We ran DFT-LDA on HfIr5Al4 (space group P4/mmm) and found that its DOS near EF (about ±0.2 eV) is 0.231 states/eV per atom.